DFT results

With PET-OMat-S (machine-learned potential), we obtain for AuInSn2 (P4/mmm, no. 123) an elastic constant C44 of 17.67 GPa, a Poisson's ratio (Hill average) of 0.393, a longitudinal speed of sound in a polycrystal of 2.782 km/s, a transverse speed of sound in a polycrystal of 1.167 km/s and an elastic Debye temperature of 134.2 K.

With SevenNet-l3i5 (machine-learned potential), we obtain for Ti2MnCo (P4/mmm, no. 123) an elastic constant C44 of 53.39 GPa, a Poisson's ratio (Hill average) of 0.382, a longitudinal speed of sound in a polycrystal of 6.486 km/s, a transverse speed of sound in a polycrystal of 2.834 km/s and an elastic Debye temperature of 403.5 K.

Calculations on MgZnGe2O6 (R3, no. 146) with MACE-MPA-0 (machine-learned potential) yield an elastic constant C44 of 48.67 GPa, a Poisson's ratio (Hill average) of 0.302, a longitudinal speed of sound in a polycrystal of 6.895 km/s, a transverse speed of sound in a polycrystal of 3.675 km/s and an elastic Debye temperature of 563.4 K.

Calculations on TaSiC2 (R3m, no. 160) with MACE-MPA-0 (machine-learned potential) yield an elastic constant C44 of 42.09 GPa, a Poisson's ratio (Hill average) of 0.352, a longitudinal speed of sound in a polycrystal of 5.523 km/s, a transverse speed of sound in a polycrystal of 2.641 km/s and an elastic Debye temperature of 382.5 K.

Calculations on Mg2HfSnO6 (R3, no. 146) with GGA-PBEsol yield an elastic constant C44 of 98.45 GPa, a highest zone-centre vibration of the computed cell of 720.6 cm⁻¹, a Poisson's ratio (Hill average) of 0.268, a longitudinal speed of sound in a polycrystal of 6.711 km/s, a transverse speed of sound in a polycrystal of 3.780 km/s and an elastic Debye temperature of 559.1 K.

With EAM (force field), we obtain for NiAgCu2 (P-3m1) an elastic constant C44 of 26.79 GPa, a Poisson's ratio (Hill average) of 0.381, a longitudinal speed of sound in a polycrystal of 4.131 km/s, a transverse speed of sound in a polycrystal of 1.810 km/s and an elastic Debye temperature of 256.4 K.

With PET-OMAD-S (machine-learned potential), we obtain for Y6GaB2Pb (P4/mmm) an elastic constant C44 of 41.00 GPa.

With GGA-PBEsol, we obtain for ilmenite-type LiTaO3 (R-3) an elastic constant C44 of 18.50 GPa, a Poisson's ratio (Hill average) of 0.315, a longitudinal speed of sound in a polycrystal of 4.470 km/s, a transverse speed of sound in a polycrystal of 2.322 km/s and an elastic Debye temperature of 346.5 K. In experiments on LiTaO3 (R3c), the longitudinal speed of sound is 6.19 km/s and the Debye temperature is 452 K (diffraction, tantalum-rich crystal, X-ray Debye-Waller factor). In experiments on LiTaO3 (trigonal, R3c), the Poisson's ratio is 0.207 (298 K, Hill average of single-crystal elastic constants) and the transverse speed of sound is 3.514 km/s (298 K, Hill average of single-crystal elastic constants).

With SevenNet-0+D3(BJ) (machine-learned potential), we obtain for MoSeTe (R3m, no. 160) an elastic constant C44 of 10.87 GPa and a Poisson's ratio (Hill average) of 0.340.

Calculations on Pb2SiGeSn2 (P3m1) with PET-OMat-S (machine-learned potential) yield an elastic constant C44 of 16.87 GPa, a highest zone-centre vibration of the computed cell of 281.7 cm⁻¹ and an energy of mixing from Si3GeSn2 and Pb3GeSn2 in the P3m1 structure of 66.27 meV/atom.

With SevenNet-l3i5 (machine-learned potential), we obtain for LaGeSi (I-4m2) an elastic constant C44 of 15.26 GPa.

Calculations on RuPd2NiGe2 (P-4m2, no. 115) with MACE-MPA-0 (machine-learned potential) yield an elastic constant C44 of 32.70 GPa.